Computed values

RPBE//r²SCAN+rVV10 gives initially bare CoSi2(111), ending in a Si-Co-Si trilayer, after adsorbing 0.9 F per nm² (1.10 nm² supercell) a work function of 5.19 eV and a change in work function from the unmodified surface of 0.14 eV. r2SCAN meta-GGA predicts that an O atom (bonded to 2 In and 1 Ga; 2.29 Å from the defect) at interstitial H (charge -1; as a hydroxyl; nearest metals In at 2.6 Å, In at 2.7 Å, In at 2.7 Å, Zn at 2.8 Å and Ga at 2.9 Å) in non-crystalline In–Ga–Zn oxide with [In]:[Ga]:[Zn] = 5:1:6 (remark: not checked against measurements; a learned potential made the glass; metals trap two of the electrons, and in HSE06 such forms are almost never as stable as charge +1; includes a lasting rearrangement of the glass; without the cell's charged background, about 0.2 eV higher per unit of positive charge; with the core hole its sign may differ) has an initial-state O 1s binding-energy shift (relative to its element's mean in the defect-free film) of -0.18 eV and an initial-state O 1s binding-energy shift (relative to the same atom without the defect) of -0.01 eV. r²SCAN-D4/SMD//B3LYP-D4 with no outer waters gives the aqueous conversion of [Bi(C6H5N3)(OH)(H2O)6]²⁺ (distorted dodecahedral, singlet, ligand bound by 1 ring N, protonated at ring N) to [Bi(C6H4N3)(H2O)7]²⁺ (dodecahedral, singlet, ligand bound by 1 ring N) (balanced by liquid water; ligand, in any protonation state: benzotriazole) (remark: not checked against measurements) a standard Gibbs energy change at 25 °C of 1.2 kJ/mol. RPBE gives cluster of 4 In atoms on Co(0001) (most favorable stacked or standing-up configuration) a shortest In-In distance within the cluster of 3.19 Å, a shortest distance to a surface Co atom of 2.58 Å, a net Bader charge on the cluster of 0.77 e, a net Hirshfeld spin moment on the cluster of 0.4 μB and an adhesion energy against the free cluster frozen in this shape (positive if bound) of 5.43 eV. ωB97M-V//ωB97X-D3(BJ) gives the gas-phase dissociation BBr3(py)⁻ → BBr2(py) + Br⁻ (py: pyridine) (remark: not checked against measurements) a dissociation energy at 0 K of 1.23 eV. DFT-LDA predicts that antipolar orthorhombic Pbca HfO2 with cation fractions of 3.12% yttrium and 3.12% tantalum (zero external stress, random alloy modelled by one Hf30YTaO64 SQS) (remark: not checked against measurements) has a shortest edge of the pseudocubic cell of 4.954 Å, a middle edge of the pseudocubic cell of 5.007 Å and a longest edge of the pseudocubic cell of 5.180 Å. LDA on r²SCAN+rVV10 geometries predicts that a short-circuited RuAl(110)/Hf0.5Zr0.5O2(001)/RuAl(110) capacitor with a ferroelectric Pca2_1 film (8 cation planes thick, ordered alloy, CsCl-type RuAl strained to fit the film, abrupt single-domain model, polarization counted from cubic fluorite, polarized from bottom to top, with one O moved from the film's outermost layer into the electrode at the top interface, one per 79 Å², neutral cell) (remark: not checked against measurements; an unfinished lab check has two electrodes in the wrong order) has an energy to move that O into the electrode of 2.21 eV. LAK on r²SCAN geometries gives an H on metal at interstitial H (charge -1) in non-crystalline In–Ga–Zn oxide with [In]:[Ga]:[Zn] = 2:2:1 (remark: such values missed their lab check, which had only other elements; a learned potential made the glass; some sites aren't minima in HSE06; some sites include a lasting rearrangement of the glass; most sites probably have a lower form) a size of the quadrupole coupling C_Q of ²H (mean over 32 sites) of 0.058 MHz, a size of the quadrupole coupling C_Q of ²H (lowest of 32 sites) of 0.014 MHz, a size of the quadrupole coupling C_Q of ²H (highest of 32 sites) of 0.089 MHz, a scatter (1σ) of the size of the quadrupole coupling C_Q of ²H (over 32 sites) of 0.017 MHz, a size of the quadrupole coupling C_Q of ²H (mean over the 4 sites where it's bonded to 1 Ga) of 0.078 MHz and a size of the quadrupole coupling C_Q of ²H (mean over the 3 sites where it's bonded to 1 Ga and 1 Zn) of 0.059 MHz. PBEsol on HSE06 geometries gives N on O's site next to interstitial F in α-quartz SiO2 (P3221) (charge +1, spin 1/2, about C1 symmetry, nucleus: O with 2 Si at 1.58 to 1.64 Å, 2.68 Å from the atom with the most spin) an isotropic ¹⁷O hyperfine coupling a of -1.43 MHz, an axial ¹⁷O hyperfine coupling b (A∥ = a + 2b) of -5.71 MHz, a quadrupole coupling eQVzz/h of ¹⁷O of -5.15 MHz and a net spin on the atom (in its Voronoi cell) of 0.032 electrons. ωB97M-V//ωB97X-D3(BJ) gives the gas-phase reaction W(CF3)F5⁻ → W(CF3)F4⁻ + F (remark: not checked against measurements) a dissociation energy at 0 K of 5.09 eV. B2GP-PLYP-D3(BJ)//ωB97X-D3(BJ) predicts that the gas-phase dissociative electron attachment e⁻ + TiCl3(SMe) → TiCl2(SMe)⁻ + Cl (remark: not checked against measurements) has a thermochemical threshold energy at 0 K of 2.51 eV. HSE06 hybrid DFT predicts that one Ga atom replacing In in the vicinity of the bixbyite-type In2O3(001)/amorphous Al2O3 interface (3.7 Å past interface 1 into the bixbyite In2O3) (remark: one site in one model; shallow levels aren't counted) has a stable charge across the gap of bixbyite In2O3 of 0.00 e. ωB97M-V//ωB97X-D3(BJ) predicts that the gas-phase oxygen transfer Ir(MeCp) + N2O → IrO(MeCp) + N2 (remark: this method missed its lab check on transition metals' reaction enthalpies; strong spin-orbit coupling is left out) has a reaction enthalpy at 298 K of -479.8 kJ/mol, a Gibbs energy of reaction at 100 °C and 1 bar of -470.6 kJ/mol, a Gibbs energy of reaction at 200 °C and 1 bar of -468.2 kJ/mol, a Gibbs energy of reaction at 300 °C and 1 bar of -465.8 kJ/mol and a Gibbs energy of reaction at 400 °C and 1 bar of -463.3 kJ/mol. r²SCAN+rVV10 gives a free-standing (001) nanosheet of β-Ga2O3 (C2/m) containing 2 layers of cations (indexed with a = 12.2 Å, b = 3.0 Å, c = 5.8 Å, no adsorbates) (remark: not checked against measurements; the film left that phase as it relaxed, and what it became depends on the search) a mean bond length in cation layer 1 (counted from the surface, mean of both faces) of 1.864 Å. HSE06 on r²SCAN geometries gives an O atom (bonded to 2 In and 1 Zn at 1.86 to 2.09 Å) in a-InGaZnO4 (cooling rate 3 K/ps) (defect-free, melt-quenched sample 1) (remark: such values missed their lab check; a learned potential made the glass) a quadrupole coupling C_Q of ¹⁷O of 5.35 MHz. r²SCAN+rVV10 predicts that the reaction Ge-H* + GeH4 → Ge-GeH3* + H2 on Si0.5Ge0.5(100)-(2×1) with the dangling bond of each dimer atom saturated by one H (surface cell area 1.22 nm²) (remark: one random arrangement of the alloy) has a length of the new Ge-Ge bond in the product of 2.42 Å.